hydroxylated monoclinic HfO2(-111), with 2.3 terminal OH and 2.3 bridging OH per nm², surface Hf atom (bonded to 6 O, and to O of the adsorbate; 1.6 Å below the adsorbate-free surface's top heavy atom) beside intact adsorbed benzaldehyde, coverage 0.76 per nm² by PBEsol ΔSCF on r2SCAN+rVV10 geometries (remark: its lab check passed, but had no case like this; its calibration, in a metal, may not carry over; less sure for a transition metal in a compound) => Hf 4f7/2 XPS peak position on a binding-energy scale zeroed at the adsorbate-free surface's vacuum level and calibrated with one measured line 21.27 eV
low-cristobalite SiO₂ (101) facet terminated by single silanols at 4.9/nm², Hf atom (in C12H15Hf; bonded to H and 10 C, and to O of the surface) of the adsorbed product of the step O-Hf(MeCp)2(OMe)* → O-HfH(MeCp)2* + H2C=O (earlier: Hf(MeCp)2Me(OMe) binds at O-H and loses Me as CH4), adsorbed at a surface density of 0.61 × 10¹⁴ per cm² by HSE06 ΔSCF on r2SCAN+rVV10 geometries (remark: its lab check passed, but had no case like this; its calibration, in a metal, may not carry over; the product may have lower forms; less sure for a transition metal in a compound) => Hf 4f7/2 XPS peak position on a binding-energy scale zeroed at the adsorbate-free surface's vacuum level and calibrated with one measured line 21.38 eV